DFT results

methyl-terminated OSG (SiCOH) with Me/Si ≈ 0.33 (Si30C10O55H30 cell), one H2 molecule, closest guest–host pair H···H at 2.19 Å, in one cell's bottleneck centred 2.27 Å from the nearest atom of the glass without the guest
functional: r2SCAN on r2SCAN+rVV10 geometries
remark: not checked against measurements; the glass is a bond-switching model; the gas only turns or shifts at the saddle; the top is approximate, as no saddle converged
permeation barrier (highest point on the lowest-barrier path through the glass, relative to the free gas): 0.17 eV
Ea for diffusion (highest transition state on the easiest route through the glass vs. the most stable site): 0.21 eV

adsorbate-free (111) surface of CoSi2 with Si/Co/Si as its top three atomic layers, surface Co atom (bonded to 7 Si, and to Br of the adsorbate; 0.5 Å below the adsorbate-free surface's top heavy atom) beside adsorbed atomic Br, at a coverage of 0.91/nm²
functional: r2SCAN ΔSCF on r2SCAN+rVV10 geometries
remark: its lab check passed, but had no case like this; its calibration, in a metal, may not carry over
EB(Co 2p3/2) (EF = 0, calibrated to one experimental line): 778.22 eV

Cl on O's site in amorphous Ga2O3, at an O site originally bonded to Ga at 1.86 Å, Ga at 1.86 Å, Ga at 1.89 Å, Fermi level at the conduction band minimum, against ½Cl2 and ½O2
functional: DD-PBE0
remark: a learned potential made the glass; not checked against measurements; one site in one model; may include the glass's own relaxation; includes a lasting rearrangement of the glass
E^f (q = +1): 4.24 eV
E^f (q = -1): 3.24 eV

NH2-covered Ni(111), surface cell area 0.85 nm²
functional: rev-vdW-DF2
remark: at best metastable in rev-vdW-DF2
work function at a coverage of 14.2 per nm²: 3.61 eV
mean net charge per adsorbate from Bader analysis, coverage 14.2 per nm²: -0.36 e

tetragonal PbTiO3 [P4mm], As_Pb
functional: DD-RSH-CAM
remark: a lower state may be missing; a charge may not be stable; a further charge may be stable; this method missed its lab check
minimum stable charge state: -1 e

reaction Pt(MeCp)(CH3)3(g) + 1/2 Si2H6(g) → PtSi(s) + cyclo[C(CH2)CHCHCHCH](g) + 3/2 C2H4(g) + 7/2 H2(g)
functional: rev-vdW-DF2
remark: this method missed its lab check, putting depositions too far uphill
electronic reaction energy ΔEr: 0.03 eV
ΔG at 200 °C with each gas at 1 bar: -3.11 eV
ΔG at 300 °C with each gas at 1 bar: -3.64 eV
ΔG at 400 °C with each gas at 1 bar: -4.19 eV

neutral complex [PtCl2(OH)2(H2O)2] in water, octahedral, S = 0
functional: ωB97M-V/SMD//B3LYP-D4 with 12 explicit outer waters
total IAO charge on the outer water molecules: 0.14 e

zinc-blende SiGe [F-43m], Mn_i, ordered-alloy cell, N↑ − N↓ equivalent to 5 μB with defect charge +2 and 4 μB with defect charge +1
functional: HSE06
remark: the carrier changes its orbital on the way; from an extrapolated curve; such barriers missed their lab check, and real ones can be far lower
electron capture barrier Eb (classical, CCD, initial charge state q = +2): 0.95 eV